Calculated properties

The (100) face of ScAlGe (P4/nmm) (15.4 Å film) was studied in LDA, where its DOS near EF (about ±0.2 eV) equals 0.589 states/eV per atom.
Within HSE06, Sc2GeS (R-3m) is found to have a DOS near EF (about ±0.2 eV) of 0.170 states/eV per atom and an average Fermi velocity of 6.251 10⁵ m/s.
Within LDA, CrRh2 (Cmcm) is found to have a DOS near EF (about ±0.2 eV) of 0.842 states/eV per atom.
BaIrPdIn2 (P4/nmm) was studied in HSEsol+SOC, where its DOS near EF (about ±0.2 eV) equals 0.473 states/eV per atom.
Within PBEsol+SOC, a sheet of FeNiSe4 (C2/m) (2 layers) is found to have a DOS near EF (about ±0.2 eV) of 0.625 states/eV per atom, a largest local magnetic moment (spin contribution) of 1.557 μB and a largest orbital moment magnitude on any atom of 0.076 μB.
The (100) face of InGa3 (I4/mmm) (8.1 Å film) was studied in HISS (remark: doubtful), where its DOS near EF (about ±0.2 eV) equals 0.276 states/eV per atom.
Within r2SCAN+SOC, the (110) surface of AgAl3 (P4/nmm) (8.1 Å film) is found to have a DOS near EF (about ±0.2 eV) of 0.415 states/eV per atom.
Within WC, the (010) face of TiW2AgAl5 (Fmm2) (13.5 Å film) is found to have a DOS near EF (about ±0.2 eV) of 0.699 states/eV per atom.
The (110) face of MgNi2Al (Fm-3m) (4.1 Å film) was studied in PBEsol, where its DOS near EF (about ±0.2 eV) equals 0.608 states/eV per atom.
Within r2SCAN+SOC, LaSnSe (P4/nmm) is found to have a DOS near EF (about ±0.2 eV) of 0.429 states/eV per atom.
Within mBEEF, an ultrathin sheet of RhSb3S8 (R-3m) (1 layer) is found to have a DOS near EF (about ±0.2 eV) of 0.498 states/eV per atom.
The (100) face of NpAsS (P4/nmm) (9.5 Å film) was studied in PBEsol, where its DOS near EF (about ±0.2 eV) equals 1.863 states/eV per atom, its DOS spin polarization near EF equals 96.03 % and its largest local magnetic moment (spin contribution) equals 3.314 μB.
The (110) face of Nb2IrPd (P4/mmm) (7.9 Å film) was studied in LDA, where its DOS near EF (about ±0.2 eV) equals 0.901 states/eV per atom.
Within PBEsol, the (100) surface of Fe3RhPd2 (Cmmm) (5.7 Å film) is found to have a DOS near EF (about ±0.2 eV) of 1.077 states/eV per atom, a DOS spin polarization near EF of -56.58 % and a largest local magnetic moment (spin contribution) of 3.109 μB.
ScAg8 (I4/mmm) was studied in r2SCAN-L, where its DOS near EF (about ±0.2 eV) equals 0.466 states/eV per atom.
The (010) surface of YbPd2Si (Pnma) (6.9 Å film) was studied in optPBE-vdW, where its DOS near EF (about ±0.2 eV) equals 0.702 states/eV per atom.
Within r2SCAN+SOC, Sc2RuBi (P4/mmm) (remark: doubtful) is found to have a DOS near EF (about ±0.2 eV) of 0.254 states/eV per atom and an average Fermi velocity of 6.697 10⁵ m/s.
Within r²SCAN, the (110) face of Sc2NiGa (P4/mmm) (9.1 Å film) is found to have a DOS near EF (about ±0.2 eV) of 0.758 states/eV per atom.
Within r²SCAN, SrLa4Ag5 (P4/mmm) is found to have a DOS near EF (about ±0.2 eV) of 0.825 states/eV per atom.
A (001) surface slab of TaPt2 (about 10 Å thick, with Ag for the outermost Pt) was studied in LDA, where its DOS near EF (about ±0.2 eV) equals 0.754 states/eV per atom.
Within LDA (VWN), the (10-11) face of indium(I) selenide (In2Se) (P-3m1) (8.9 Å film) is found to have a DOS near EF (about ±0.2 eV) of 0.367 states/eV per atom.
V2Ru2Ga (Cmcm) was studied in PBEsol, where its DOS near EF (about ±0.2 eV) equals 0.506 states/eV per atom.
Within LDA, the (010) face of Ti2Se3 (P21/m) (8.8 Å film) is found to have a DOS near EF (about ±0.2 eV) of 0.630 states/eV per atom.
The (10-11) face of La2O3-type uranium sesquinitride (8.3 Å film) was studied in PBEsol, where its DOS near EF (about ±0.2 eV) equals 1.394 states/eV per atom, its DOS spin polarization near EF equals 82.00 % and its largest local magnetic moment (spin contribution) equals 1.280 μB.